First-principles data

HfPt6Ga (space group P4/mmm, tetragonal)
functional: DFT-r2SCAN
density of states within about 0.4 eV of the Fermi energy: 0.462 states/eV per atom

Pt2AgS4 (space group I41/amd, tetragonal), Br substituting for S, sublattice concentration 1/16
functional: DFT-r2SCAN
density of states within about 0.4 eV of the Fermi energy: 0.396 states/eV per atom

TiCoCuAl (space group F-43m), W substituting for Ti, 1 in 8
functional: DFT-PBEsol
density of states within about 0.4 eV of the Fermi energy: 0.717 states/eV per atom

Heusler HfNi2Sn, Nb substituting for Hf, sublattice concentration 1/8
functional: MS-B86bl
density of states within about 0.4 eV of the Fermi energy: 0.490 states/eV per atom